r2SCAN+rVV10 gives InSbS3 (P21/m) an E_form of -0.5 eV/atom.